Computed values

Task: estimate the r2SCAN+rVV10//rev-vdW-DF2 result for MoH2Cp adsorbed on Mo/Si-terminated tetragonal MoSi2(110) (remark: the same calculation in rev-vdW-DF2 missed its lab check).
Answer: E_f [reference phases: Mo(s), CH4(g), H2(g)] 4.36 eV